Simulation summary

crystal & space group & case & functional & remark & result \\
\hline
Co2PdNi2 & I4mm & (110) surface, 7.1 Å film & EAM (force field) & - & surface energy σ 1.82 J m⁻² \\
In2TeSe & R3m & sheet, 1 layer & PBE+D3(BJ) & doubtful & ionization potential 5.28 eV \\
SnGeTe₃ & #14 & - & optB88-vdW & doubtful: the gap is so narrow that the bands may be inverted & electron effective mass 0.32 m₀ \\
Co₃Pt₂Ni₃ & #115 & (001) biaxial strain, ε_∥ = +0.8% & LDA & doubtful & D(E) averaged from about 0.4 eV below to about 0.4 eV above E_F 1.335 states/eV per atom \\